When an O atom (bonded to 3 In and 1 Ga; 2.78 Å from the defect) at an O vacancy holding two H (charge +2; as one H on metal and a hydroxyl; the missing O was bonded to 3 Ga; nearest metals Ga at 1.6 Å, Ga at 2.1 Å, Ga at 2.7 Å, Ga at 2.9 Å and In at 3.4 Å) in amorphous InGaZnO4 (cooled at 3 K/ps) is calculated with DFT (r2SCAN) (remark: not checked against measurements; a learned potential made the glass; includes a lasting rearrangement of the glass; without the cell's charged background, about 0.2 eV higher per unit of positive charge; with the core hole its sign may differ), the initial-state O 1s binding-energy shift (relative to its element's mean in the defect-free film) is 0.80 eV and the initial-state O 1s binding-energy shift (relative to the same atom without the defect) is -0.07 eV.